{"compound": "Ti₂Lu₂La₃KO₁₂", "space_group": "Pn-3", "method": "PBE0, of the electrons alone, at long wavelengths", "double refraction": 0.000, "refraction index": 2.109}
{"compound": "beryllium titanium oxide BeTiO₃", "space_group": "R-3", "method": "r2SCANh, of the electrons alone, at long wavelengths", "double refraction": 0.359, "refraction index": 2.079}